DFT results

alpha-aluminium oxide (R-3c), Co-for-Al substitution, charge -2, spin 1, about C3 symmetry, nucleus: O with 3 Al at 1.78 to 1.90 Å and 1 Co at 2.18 Å, 2.18 Å from the atom with the most spin, mean of 3 alike
functional: HSE06 hybrid DFT
isotropic hyperfine interaction with the oxygen-17 nucleus: -18.2 MHz
¹⁷O dipolar hyperfine coupling T (A∥ = a_iso + 2T): -2.90 MHz
oxygen-17 quadrupole coupling constant (QCC): 2.64 MHz
quadrupolar asymmetry parameter η_Q: 0.60
N↑ − N↓ in the atom's Voronoi cell: 0.024 electrons
PAW-sphere s spin population of the atom: 0.004 electrons